{"formula": "trigonal Ga3AlP4", "sg": "P3m1", "case": "+5.4% [0001]/[1-100] shear strain", "xc": "r2SCAN0", "theoretical smallest direct gap [eV]": 3.120}
{"formula": "ZrSn3S8", "sg": "R-3m", "xc": "PBEsol", "volume [Å³/atom]": 23}
{"formula": "Cd2MnI2Cl4", "sg": "C2/m", "xc": "LDA", "magnetic moment [μB/atom]": 0.6}
{"formula": "monoclinic Zn3AsBr3", "sg": "Pm", "xc": "DD-RSH-CAM", "theoretical band gap [eV]": 2.9}
{"formula": "monoclinic Pb2SnGeSe8", "sg": "P2/m", "xc": "rVV10", "mean distance from Sn to its 6 nearest neighbours [Å]": 2.959, "mean distance from Pb to its 6 nearest neighbours [Å]": 3.038}
{"formula": "orthorhombic Pt2Zr", "sg": "Immm", "case": "using the NbPt2 cell parameters", "xc": "PET-MAD-S 1.6 (machine-learned potential)", "remark": "without LO-TO splitting", "highest zone-center phonon [cm-1]": 204}
{"formula": "Be4Te3O", "sg": "P-43m", "xc": "MACE-MPA-0 (machine-learned potential)", "volume [Å³/atom]": 18}
{"formula": "tetragonal B2NP", "sg": "P-4m2", "case": "(110) plane strained biaxially by +2.4%, remaining dimensions unchanged", "xc": "PBEsol", "energy relative to the unstrained cell [meV/atom]": 17.39, "mean in-plane stress, positive in tension [GPa]": 13.10}
{"formula": "trigonal Zn3MgS3Se", "sg": "P3m1", "case": "using the CdZn3S3Se cell parameters", "xc": "DD-RSH-CAM", "theoretical smallest direct gap [eV]": 3.393}
{"formula": "Mg2ScAl", "sg": "P4/mmm", "xc": "rVV10", "volume [Å³/atom]": 20}
{"formula": "monoclinic AuKO2", "sg": "C2/m", "xc": "RS-DDH", "theoretical smallest direct gap [eV]": 4.329, "median energy of the optical transitions [eV]": 9.092}
{"formula": "orthorhombic Ti3ZrC4", "sg": "Pmmm", "xc": "OFR2", "formation energy [eV/atom]": -1.0}
{"formula": "tetragonal CuAuMg4", "sg": "I422", "xc": "PBEsol", "lowest optical phonon at the zone centre (negative if imaginary) [cm⁻¹]": 107.9}
{"formula": "NiSi2", "sg": "Fm-3m", "case": "+3% uniaxial strain along [110]", "xc": "optB88-vdW", "lowest optical phonon at the zone centre (negative if imaginary) [cm⁻¹]": 264.4}
{"formula": "tetragonal AuNi2Y3", "sg": "P4/mmm", "xc": "HISS", "remark": "without LO-TO splitting", "highest zone-center phonon [cm-1]": 186}
{"formula": "trigonal Al2GaAs3", "sg": "P31m", "xc": "r2SCAN", "lowest optical phonon at the zone centre (negative if imaginary) [cm⁻¹]": 70.81, "mean lattice thermal conductivity at 300 K [W/(m K)]": 40.02, "lattice thermal conductivity across the c axis at 300 K [W/(m K)]": 40.60, "lattice thermal conductivity along the c axis at 300 K [W/(m K)]": 38.86, "mean lattice thermal conductivity at 300 K with a single isotope of each element [W/(m K)]": 40.55}